DFT results

Within RPBE on rescaled r2SCAN geometries, a suspended (110)-oriented film, 2.92 nm in thickness, of platinum dialuminide (PtAl2) [Fm-3m, cubic] (14 atomic layers, 300 K, current along [1-10]) (remark: not checked against measurements) is found to have a G_ball/W (ΔE_F = -0.2 eV) of 25.6 G₀/nm, a G_ball/W (ΔE_F = -0.1 eV) of 26.1 G₀/nm, a G_ball/W (ΔE_F = +0.1 eV) of 25.7 G₀/nm and a G_ball/W (ΔE_F = +0.2 eV) of 26.6 G₀/nm.